DFT results

We ran MS-PBEl on Mg₂Fe₂Ge₂N (C2/m, No. 12) (remark: doubtful: it includes the strain energy of another functional's geometry) and found that its formation energy is -0.11 eV/atom.